- GaPSe4 (P-42c), Sb substituting for Se, 1 in 32: HSE06+D3(BJ) (remark: doubtful: it includes the strain energy of another functional's geometry) energy of substitution 1.73 eV
- (0001)-oriented rhombohedral Co₉Nb₂Ta surface (R-3m), 6.2 Å film: r2SCAN (remark: doubtful) surface energy per unit area 2.48 J m-2
- (100)-oriented tetragonal Hg₃SnSe₄ surface (I-42m), 6.3 Å film: WC E_vac − E_CBM 4.05 eV
- tetragonal SnPbTe₂ (P4/mmm): SevenNet-0 (machine-learned potential) volume 34.3 Å³/atom